DFT results

TiSnSe2Te2 (Pm), sheet, 1 layer
functional: DFT-LDA
remark: doubtful: it includes the strain energy of another functional's geometry
formation energy per atom: -0.5 eV atom⁻¹

TiBrCl₃ (No. 1)
functional: MACE-MPA-0 (machine-learned potential)
remark: doubtful: it includes the strain energy of another functional's geometry
formation energy per atom: -1.6 eV atom⁻¹